Computed values

* Ti3NaN4 in C2/m: PBEsol, quasi-harmonic to first order direction-averaged linear CTE at 300 K from PBEsol 12.2 ×10⁻⁶ K⁻¹, PBEsol mean coefficient of linear thermal expansion (CLTE) between 300 and 1000 K 14.2 ×10⁻⁶ K⁻¹, mode-averaged Grüneisen parameter at 300 K calculated with the PBEsol functional 2.34
* GaInLa6 in P4/mmm: linear response in PBEsol electron-phonon coupling constant 1.82